Task: estimate the GGA-PBEsol result for BeAg2Br4 (I-42m).
Answer: hole conductivity effective mass (directional harmonic mean) 0.844 m₀, Voigt–Reuss–Hill shear modulus 4.89 GPa, VRH Young's modulus 13.42 GPa, stiffness matrix element C11 20.83 GPa and stiffness matrix element C12 12.73 GPa

Task: estimate the mBJ result for La1 Li1 Se2 (P-3m1) (remark: doubtful).
Answer: hole conductivity effective mass (directional harmonic mean) 0.786 m₀

Q: What does LDA give for BaAuH3 (R3m) (remark: doubtful: the gap is so narrow that the bands may be inverted)?
A: The hole conductivity effective mass (directional harmonic mean) is 1.213 m₀.

Q: What does TASK give for Cl4 In1 K2 Tl1 (P2/m) (remark: doubtful)?
A: The hole conductivity effective mass (directional harmonic mean) is 4.768 m₀.

Q: What does r²SCAN give for Ba2 O6 Ta1 Y1 (C2/m) (remark: doubtful)?
A: The hole conductivity effective mass (directional harmonic mean) is 1.964 m₀.

Task: estimate the r²SCAN result for As4 Be2 Ge1 Sn1 (I-4).
Answer: hole conductivity effective mass (directional harmonic mean) 0.183 m₀

Task: estimate the GGA-PBEsol result for Cd1 K1 P1 (P6_3/mmc).
Answer: hole conductivity effective mass (directional harmonic mean) 0.079 m₀, Voigt–Reuss–Hill shear modulus 21.94 GPa, VRH Young's modulus 54.02 GPa, stiffness matrix element C11 102.8 GPa and stiffness matrix element C12 39.79 GPa

Task: estimate the r²SCAN result for Ba1 Li4 N2 (I4_1/amd).
Answer: hole conductivity effective mass (directional harmonic mean) 2.068 m₀

Task: estimate the r²SCAN+rVV10 result for Ba4Li3AgSb4 (Imm2).
Answer: hole conductivity effective mass (directional harmonic mean) 0.239 m₀

Q: What does GGA-PBEsol give for CaBiBO4 (C2/m)?
A: The hole conductivity effective mass (directional harmonic mean) is 1.056 m₀.

Task: estimate the HSE result for Ag2 Ge1 Te3 (Cmc2_1).
Answer: hole conductivity effective mass (directional harmonic mean) 0.252 m₀

Task: estimate the WC result for Au1 La1 O1 S1 (Cmme).
Answer: hole conductivity effective mass (directional harmonic mean) 0.303 m₀, Voigt–Reuss–Hill shear modulus 32.04 GPa, VRH Young's modulus 85.78 GPa, Poisson's ratio (Voigt–Reuss–Hill average) 0.339 and v_L (polycrystal) 3.944 km/s

Q: What does TASK give for As1 B2 Cs6 P3 (P1) (remark: doubtful)?
A: The hole conductivity effective mass (directional harmonic mean) is 2.525 m₀.

Task: estimate the OFR2 result for Cu2 Mg1 O2 S2 Sr2 (I4/mmm) (remark: doubtful).
Answer: hole conductivity effective mass (directional harmonic mean) 0.843 m₀

Q: What does r²SCAN give for K1 Rb1 Sb2 Zn2 (P-3m1)?
A: The hole conductivity effective mass (directional harmonic mean) is 0.123 m₀.

Q: What does r²SCAN give for MgCuP (P63mc)?
A: The hole conductivity effective mass (directional harmonic mean) is 0.281 m₀.

Q: What does r²SCAN give for Ag1 Lu1 S3 Sr1 (Cmcm)?
A: The hole conductivity effective mass (directional harmonic mean) is 0.616 m₀ and the highest Γ-point phonon frequency of the simulation cell is 304.9 cm⁻¹.

Task: estimate the MS-PBEl result for Al1 As2 Ga2 P1 (Cm).
Answer: hole conductivity effective mass (directional harmonic mean) 0.206 m₀

Task: estimate the r²SCAN+rVV10 result for In4SnO8 (C2/m) (remark: doubtful).
Answer: hole conductivity effective mass (directional harmonic mean) 6.220 m₀

Task: estimate the r²SCAN result for K2CdSiSe4 (I-4) (remark: doubtful).
Answer: hole conductivity effective mass (directional harmonic mean) 1.826 m₀

Q: What does GGA-PBEsol give for YInSTe (R3m)?
A: The hole conductivity effective mass (directional harmonic mean) is 0.231 m₀, the Voigt–Reuss–Hill shear modulus is 16.64 GPa, the VRH Young's modulus is 42.93 GPa, the stiffness matrix element C11 is 61.97 GPa and the stiffness matrix element C12 is 22.56 GPa.

Q: What does SCAN give for Ag1 Mg1 Sc1 Te3 (Cm) (remark: doubtful)?
A: The hole conductivity effective mass (directional harmonic mean) is 0.947 m₀.

Task: estimate the GGA-PBEsol result for Al3 As4 Ga1 In1 P1 (Cm).
Answer: hole conductivity effective mass (directional harmonic mean) 0.200 m₀, highest Γ-point phonon frequency of the simulation cell 411.2 cm⁻¹ and InAl4PAs4–InGa4PAs4 mixing energy (Cm endmembers as reference) -0.397 meV per atom

Task: estimate the GAM result for Cs1 N1 O2 (C2).
Answer: hole conductivity effective mass (directional harmonic mean) 4.212 m₀, Voigt–Reuss–Hill shear modulus 2.93 GPa, VRH Young's modulus 8.23 GPa, Poisson's ratio (Voigt–Reuss–Hill average) 0.406 and v_L (polycrystal) 2.520 km/s

Q: What does GGA-PBEsol give for Ca1 Cd4 O6 Sr1 (C2) (remark: doubtful)?
A: The hole conductivity effective mass (directional harmonic mean) is 0.970 m₀.

Q: What does HLE17 give for Cd1 Cl6 In1 Rb1 (P312) (remark: doubtful)?
A: The hole conductivity effective mass (directional harmonic mean) is 4.788 m₀.

Q: What does N12 give for Br6 Pd1 Sr1 (R-3)?
A: The hole conductivity effective mass (directional harmonic mean) is 4.316 m₀.

Q: What does r²SCAN give for Cs2 H4 K1 Rb1 (Cmmm) (remark: doubtful)?
A: The hole conductivity effective mass (directional harmonic mean) is 0.785 m₀.

Task: estimate the LDA result for Cd1 Sb2 (Pna2_1).
Answer: hole conductivity effective mass (directional harmonic mean) 0.295 m₀, Voigt–Reuss–Hill shear modulus 17.65 GPa, VRH Young's modulus 46.44 GPa, highest Γ-point phonon frequency of the simulation cell 190.8 cm⁻¹, Poisson's ratio (Voigt–Reuss–Hill average) 0.316 and v_L (polycrystal) 3.375 km/s

Q: What does r²SCAN give for Al1 O6 Sc2 Y1 (R3)?
A: The hole conductivity effective mass (directional harmonic mean) is 1.594 m₀, the highest Γ-point phonon frequency of the simulation cell is 666.4 cm⁻¹ and the YSc3O6–YAl3O6 mixing energy (R-3 endmembers as reference) is 14.35 meV per atom.

Q: What does MS0 give for F6 In2 Zr1 (P-3m1) (remark: doubtful)?
A: The hole conductivity effective mass (directional harmonic mean) is 2.837 m₀.

Task: estimate the r²SCAN+D3(BJ) result for MgCdZnSe3 (Cm).
Answer: hole conductivity effective mass (directional harmonic mean) 0.393 m₀